First-principles data

## Si(OEt)4 adsorbed on Ru(0001), with a full layer of H in fcc hollows, coverage 0.99 per nm², intact
r²SCAN+rVV10 results
shortest nonbonded distance from adsorbate O to surface Ru: 3.31 Å